{"compound": "MoSe2", "space_group": "R3m", "system": "carriers: electrons", "method": "a model fitted to full electron-phonon transport (PBEsol, on bands fitted to HSE06's, with spin-orbit coupling)", "remark": "not converged", "optimal orientation-averaged n-type S²σ from a model fitted to full e-ph matrix elements [μW/(cm K²)]": 43}